Computed values

Crystal & System & Theory & Remark & Adiabatic ionization energy [eV] \\
\hline
gaseous CF2=CH & name: 2,2-difluorovinyl radical & B2GP-PLYP-D3(BJ)//ωB97X-D3(BJ) & a ground state's spin is unsure & 10.18 \\
gaseous RuCl2Br & name: bromodichlororuthenium & B2GP-PLYP-D3(BJ)//ωB97X-D3(BJ) & not checked against measurements; a ground state's spin is unsure & 9.13 \\
gaseous GeCl(OtBu) & name: (tert-butoxo)chlorogermanium & ωB97M-V//ωB97X-D3(BJ) & not checked against measurements & 9.26 \\
gaseous OsCp2 & name: bis(cyclopentadienyl)osmium & ωB97M-V//ωB97X-D3(BJ) & not checked against measurements & 6.85 \\